Calculated properties

formula & symmetry & system & theory & electron work function [eV] \\
\hline
Sc3As2S & P-3m1 & (10-10) surface, 6.5 Å film & r2SCAN+D3(BJ) & 3.8 \\
(11-20)-oriented hexagonal Pd3Pt surface & P-6m2, No. 187 & 8.2 Å slab & r2SCAN+D3(BJ)+SOC & 4.9 \\